Calculated properties

layered hexagonal (held flat) AlN with Zn on 16.7% of the cation sites and Hf on 16.7% of the cation sites, clamped to the wurtzite phase's (0001) plane at -3% biaxial strain, one quasi-random Al32Zn8Hf8N48 cell by DFT (r2SCAN) (remark: not checked against measurements) -> energy relative to the wurtzite film 517.5 meV per formula unit
layered hexagonal GaN alloyed with Ca and Zr (16.7% and 16.7% of the cation sublattice, respectively), flat layers imposed, Ga32Ca8Zr8N48 SQS supercell, one configuration, coherent with wurtzite (0001) at 0% biaxial strain by r2SCAN+rVV10 (remark: not checked against measurements) -> energy relative to the wurtzite film 323.0 meV per formula unit